First-principles data

| crystal | functional | remark | mean density of states in a window of roughly ±0.2 eV centred on E_F [states/eV per atom] | average v_F [10⁵ m/s] |
|---|---|---|---|---|
| L12 Ni3Co | DFT (r2SCAN) | doubtful | 1.074 | 2.827 |